Calculated properties

mBJ gives monoclinic Ag6 Cs1 Rb1 Te4 (C2/m, monoclinic) (+1.6% uniaxial strain along [001]) a theoretical electronic band gap of 2.78 eV.
PBEsol predicts that α′-Ag3In (Pm-3m, cubic) (+3.6% uniaxial strain along [111], other dimensions held) has a theoretical electronic band gap of 0.00 eV.
r²SCAN predicts that triclinic Ba1 In4 O8 Sr1 (P1, triclinic) has a theoretical electronic band gap of 1.79 eV.
RS-DDH predicts that CH3SiNO (Pnma) has a theoretical electronic band gap of 9.32 eV.
DSH gives tetragonal Mg2 N4 Si1 Sn1 (I-4, tetragonal) (-4.5% biaxial strain in the (001) plane) a theoretical electronic band gap of 4.22 eV.
HSE06 gives B8P6SbAs (Amm2) a theoretical electronic band gap of 1.72 eV.
HSE06 predicts that trigonal Al1 Er1 Si2 (P-3m1, trigonal) has a theoretical electronic band gap of 0.00 eV.
r2SCAN+rVV10 gives triclinic C11H12FIN4O3 (P1, triclinic) (at 2 GPa) a theoretical electronic band gap of 2.96 eV.
GW (G0W0@r2SCAN) gives rhombohedral Br6 Cd1 K2 Sn1 (R3, rhombohedral) a theoretical electronic band gap of 3.25 eV.
PBEsol gives tetragonal ordered Ga0.6Al0.4As (I-4m2, tetragonal) (+1% biaxial strain in the (001) plane) a theoretical electronic band gap of 0.78 eV. In experiments on Ga0.6Al0.4As (alloy, F-43m), the band gap is 1.92 eV (film, 296 K, band-edge photoluminescence peak energy, composition by AES).
optB88-vdW predicts that Cs2PbSi (Cmcm) (remark: doubtful: it relaxed to a cell whose proportions differ from the given one's by over 8%) has a theoretical electronic band gap of 0.00 eV.
optPBE-vdW gives CsNa4LiBi2 (P3m1) a theoretical electronic band gap of 0.00 eV.
PBEsol gives WPd3 (Pm-3n) a theoretical electronic band gap of 0.00 eV.
TPSSh predicts that AsInS2 (R3m) has a theoretical electronic band gap of 0.89 eV.
LDA gives orthorhombic Be1 Mg2 S1 Se2 (Imm2, orthorhombic) a theoretical electronic band gap of 2.53 eV.
MS2 gives cubic Cu2 Ta1 (Fd-3m, cubic) (+1.6% biaxial strain in the (110) plane) a theoretical electronic band gap of 0.00 eV.